DFT results

r2SCAN with spin–orbit coupling + Boltzmann transport with a constant relaxation time run on hexagonal lithium antimonide (Li₂Sb) [P6̄2c, #190], r²SCAN geometry (remark: the same calculation in r2SCAN missed its lab check on Hall coefficients for a constant mean free path; a component's sign depends on the scattering that is assumed; may not be converged; so anisotropic that a polycrystal's value can lie far from the mean) finished: weak-field ordinary Hall coefficient at 295 K with the magnetic field along the a axis = 8.05 ×10⁻¹⁰ m³/C, normal Hall coefficient at 295 K in a weak magnetic field parallel to c (negative for n-type conduction) = 193 ×10⁻¹⁰ m³/C, orientationally averaged weak-field ordinary Hall coefficient at 295 K = 69.8 ×10⁻¹⁰ m³/C
B2GP-PLYP-D3(BJ)//ωB97X-D3(BJ) run on reaction SbO₂(OH)(g) + e⁻ → SbO(OH)⁻(g) + O(g) (remark: not checked against measurements) finished: thermochemical onset at 0 K = 0.93 eV
DFT (r2SCAN) run on cubic Nb [Im3̄m, #229], iron on a niobium site at a coherent twin boundary (CTB) on (112), translated along the interface relative to the ideal geometry finished: magnetic moment of Fe at the site nearest the fault plane = 2.49 Bohr magnetons, magnetic moment of the iron atom at a site remote from the fault plane = 2.15 Bohr magnetons
hybrid DFT (HSE06) run on dangling bond on a silicon atom with two Si and one O nearest neighbors, in the vicinity of the SiO₂/Si(001) interface, 1.3 Å on the silicon side of interface no. 1 (remark: one site in one model; this method failed its lab check) finished: (+1/0) charge transition level above the Si VBM = 0.28 eV
r2SCAN molecular dynamics run on bare monoclinic HfO2(-111), one impact of a neutral 5 eV F atom, incident along the normal, aimed at a point 0.1 Å from the highest Hf atom, on a line that passes 1.69 Å from O at the top and 0.10 Å from Hf 0.9 Å below the top, slab at 0 K, at the moment of the greatest force on the projectile (remark: one trajectory, not a mean) finished: force experienced by the projectile = 35.1 eV/Å, separation between the projectile and its nearest Hf neighbour = 1.50 Å, projectile position along the inward surface normal, with the highest host atom as zero = -0.60 Å
r2SCAN+rVV10 run on h-BN (monolayer, free-standing), defect: W_N (remark: such values missed their lab check) finished: (0/+) charge transition level above the VBM = 0.26 eV, Fermi-level position of the +1/0 charge-state transition, with the vacuum level as zero = -5.78 eV, (-/0) charge transition level above the VBM = 3.50 eV, Fermi-level position of the 0/-1 charge-state transition, with the vacuum level as zero = -2.54 eV
scalar-relativistic Hartree-Fock run on isolated neutral P–Pd diatomic system, lowest state found, referenced to the free atoms (remark: not checked against measurements) finished: interaction energy at a separation of 0.6 Å = 731.3 eV, interaction energy at a separation of 0.7 Å = 446.2 eV, interaction energy at a separation of 0.8 Å = 279.4 eV, interaction energy at a separation of 0.9 Å = 169.0 eV, interaction energy at a separation of 1 Å = 101.7 eV, interaction energy at a separation of 1.1 Å = 61.82 eV
PBE0-D3(BJ)//ωB97X-D3(BJ) run on gaseous SbF3, name: antimony trifluoride (remark: not checked against measurements) finished: vertical ionization energy = 12.22 eV, adiabatic IP = 11.90 eV, EA (adiabatic) = 1.05 eV, VDE of the anion = 2.88 eV
r2SCAN+rVV10 on rescaled r2SCAN geometries run on TiN [Fm-3m], I trapped at a vacancy of N, I next to 6 Ti and 12 N, including the vacancy's formation, I taken from HI with release of H2, removed N referred to the pure element (remark: not checked against measurements; the small cell strains the trapped impurity, raising its energy) finished: solution energy E_sol excluding zero-point energy = 11.60 eV, ΔE_sol (with r2SCAN ZPE correction) = 11.63 eV
HSE06-D3(BJ) on r2SCAN+rVV10 geometries run on bilayer of WSSe (S-W-Se from the bottom) on MoSSe (S-Mo-Se from the bottom) midway between AbA BaB and AbA CbC stacking, atomic planes listed from the bottom, A/B/C for anions, layers strained to share one in-plane unit cell (remark: not checked against measurements) finished: potential step (top vacuum minus bottom vacuum) = 1495.5 mV
r2SCAN+rVV10 on rescaled rev-vdW-DF2 geometries run on N substituting for one Mo atom at a depth of 0.7 Å in Mo(111), optimized geometry has N off its nominal site (remark: the same calculation in rev-vdW-DF2 missed its lab check on pure metals) finished: substitution energy of N for Mo (N referenced to gas-phase NH₃ minus 3/2 H₂, Mo to solid Mo) = 0.91 eV, impurity segregation energy, E(this site) − E(same site type 5.2 Å deep) = -1.84 eV
scalar-relativistic CCSD(T) run on isolated neutral V–Ga diatomic system, lowest state found, head-on (180° c.m. scattering), c.m. energies (remark: not checked against measurements) finished: classical turning point at 3000 eV = 0.3697 Å
B3LYP-D4/C-PCM run on first intermediate in the aqueous cleavage of the Si-O bond of SiF3-OPO(OH)2 (a cluster model of phosphosilicate glass) by F⁻, 3 further explicit waters, etchant at 1 mol/L, associative path; at this point: adduct finished: Si–O distance to the leaving group = 1.660 Å
ωB97M-V//r2SCAN+rVV10 run on atomic H adsorbed on Ge(111), with one H on each top Ge atom, coverage 0.80 per nm², reacted: H2 (with H from the surface, unbound) (remark: not checked against measurements; other products may be lower) finished: adsorption energy with surface reaction, referenced to the gas-phase molecule (exothermic negative) = -1.39 eV
r2SCAN+rVV10 run on Ca-doped polar orthorhombic ZrO₂ (Pca2₁) with Ca on 3.12% of cation sites and charge-compensating vacancies on 1.56% of O sites, (001) film, -1% biaxial strain, Zr₃₁CaO₆₃ SQS cell, homogeneous polarization switching with polar and spacer layers interchanged finished: mean anion displacement between the two polarization states, relative to the cations = 0.551 Å, effective charge per anion over the polarization reversal path = -2.02 e
RPBE//rev-vdW-DF2 run on surface decomposition of SiH₂OCH₃* to SiHOCH₃* + H* on the Si termination of NbSi₂(101̄2) (remark: the surface itself rearranges) finished: activation energy from the adsorbed reactant = 0.39 eV
B3LYP-D4/C-PCM run on second intermediate in the cleavage of the Ge–O bond of the GeO₂ cluster model GeF₃-OGe(OH)₃ by HF₂⁻ in aqueous solution, 3 further explicit waters, etchant at 1 mol/L, associative path; at this point: adduct finished: Ge–O distance to the leaving group = 1.856 Å
harmonic transition-state theory on RPBE//rev-vdW-DF2 run on surface dissociation step SiClI₂* + * → SiI₂* + Cl* on Co/Si-terminated CoSi₂(110) finished: log10 k_fwd (s⁻¹) at 200 °C = 8.6, log10 k_fwd (s⁻¹) at 300 °C = 9.3, log10 k_fwd (s⁻¹) at 400 °C = 9.8
hybrid DFT (HSE06) run on diamond cubic Si [Fd-3m], interstitial vanadium (V, which isn't a vacancy), charge +1, spin 2, about D2d symmetry, nucleus: V with 10 Si at 2.47 to 2.75 Å, part of the defect and with the most spin (remark: transition-metal guests' couplings missed their lab check; the ground state is unsure; the orbital term is left out, and may be large) finished: ⁵¹V HFC tensor eigenvalue with the smallest absolute value = -43.8 MHz, intermediate-magnitude principal value of the ⁵¹V hyperfine tensor = -43.8 MHz, A(⁵¹V) principal value (largest in magnitude) = -82.6 MHz, isotropic hyperfine coupling of vanadium-51 due to core polarisation = -165 MHz
harmonic transition-state theory on rev-vdW-DF2 run on elementary step cyclo[C(CHCH)CH(O)CHCHCHCH]* → cyclo[C(CHC)CH(O)CHCHCHCH]* + H* on the Ru(101̄5) surface (remark: this method missed its lab check on barriers) finished: log10 k_fwd (s⁻¹) at 200 °C = 13.0, log10 k_fwd (s⁻¹) at 300 °C = 13.1, log10 k_fwd (s⁻¹) at 400 °C = 13.1, log₁₀(k_−1/s⁻¹), reverse step, per site with θ = 1 for each reacting adsorbate, T = 300 °C = 5.6
RPBE//r2SCAN+rVV10 run on pristine rutile TiO₂(110) after substitution of 2 F for each of 3.5 O/nm², reaction O(surface) + F2(g) → 2 F(surface) + 1/2 O2(g), 1.15 nm² surface cell (remark: not checked against measurements; sensitive to the slab's thickness) finished: mean energy change of the reaction on going from zero to this coverage = -4.22 eV
HSE06 ΔSCF on r2SCAN+rVV10 geometries run on clean (101̄0) surface of GaN, C atom (bonded to H and 2 C; one of 5 alike) of intact adsorbed aniline, adsorbed at a surface density of 1.01 × 10¹⁴ per cm² (remark: not checked against measurements) finished: core-level C 1s binding-energy shift (relative to C bonded to H and 2 C in gaseous aniline, 1.39 and 1.40 Å from its heavy neighbours) = 0.39 eV
DD-RSH-CAM run on rhombohedral zinc indium gallium oxide (ZnInGaO₄) [R3m, #160], point defect Ge_In (remark: this method missed its lab check) finished: maximum stable charge state, q_max = 1 e, lowest stable charge state = 0.00 e
rev-vdW-DF2 run on SiH* dissociation into H* and Si* on F-covered Ir(211) (14.6 F atoms nm⁻²), surface cell area 1.09 nm² (remark: the layer has a lower arrangement that the search missed; the layer rearranges into a higher form than its reference, and a lower one may exist; a reactant or product has no intact minimum) finished: stretched Si-H bond length in the TS geometry (bond breaking) = 2.66 Å, magnitude of the imaginary vibrational wavenumber at the saddle point, slab kept rigid = 438 cm^-1, total net Bader charge of the adsorbed species in the TS geometry = 1.13 e
ωB97M-V//ωB97X-D3(BJ) run on gas-phase fragmentation [IrOBr₄]⁺ (rearranged structure) → Br⁺ + IrOBr₃ (remark: not checked against measurements) finished: energy change on dissociation at 0 K = 3.29 eV
PBEsol on rescaled r2SCAN geometries run on single O atom inserted into amorphous Mo₂C, mean over cells, most stable site half filled in equilibrium with ideal triplet O2 gas (remark: not checked against measurements; a learned potential made the glass) finished: decadic logarithm of the 25 °C gas pressure in bars = -78.2, decadic logarithm of the 100 °C gas pressure in bars = -60.5, decadic logarithm of the 400 °C gas pressure in bars = -29.3
r2SCAN-D4//ωB97X-D3(BJ) run on e + GeH₂I₂ → H + GeHI₂+ + 2e (dissociative ionization, gas phase) (remark: not checked against measurements) finished: thermochemical onset at 0 K = 10.73 eV
r2SCAN + Boltzmann transport with a constant mean free path run on MoSi2-type Au2Al [I4/mmm], r2SCAN structure (remark: this method missed its lab check; the lattice has imaginary phonons at 295 K in one or more functionals) finished: single-band carrier concentration at 295 K from the absolute value of the mean RH = 3.56 ×10²² cm⁻³, Hall mobility at 295 K divided by the mean free path in nm = 1.58 cm2/V·s
RPBE//rev-vdW-DF2 run on surface decomposition of SiH₂I₂* to SiH₂I* + I* on the Si termination of NiSi₂(111) finished: apparent activation energy relative to the gas-phase reactant = 0.67 eV
optB88-vdW//rev-vdW-DF2 run on CH₂C(CH₂)NCCHN adsorbed at the Ni-terminated (100) face of δ-Ni₂Si, with axes b < a < c (remark: the same calculation in rev-vdW-DF2 missed its lab check) finished: formation energy E_f with respect to gaseous CH₄, NH₃ and H₂ = 6.38 eV
PBE0-D3(BJ) run on gas-phase reaction MoO2Br2 + SiH4 → MoO2HBr + SiH3Br finished: magnitude of the imaginary frequency at the transition state = 273 cm^-1, TS Si-H bond distance (cleaving bond) = 1.684 Å, TS Mo-Br bond distance (cleaving bond) = 2.642 Å, RTS(Mo-H) for bond formation = 1.808 Å, RTS(Br-Si) for bond formation = 2.553 Å
r2SCAN+rVV10 run on AlN (wurtzite), Ca content 16.7% and Ti content 16.7% of cation sites, (0001) layer biaxially strained by +2%, one Al₃₂Ca₈Ti₈N₄₈ quasirandom cell, no configurational averaging finished: cell volume divided by the number of cation sites = 23.78 Å^3, lattice parameter ratio c/a = 1.508, mean wurtzite internal parameter u = 0.3960, mean in-plane stress (tensile positive) = 5.9 GPa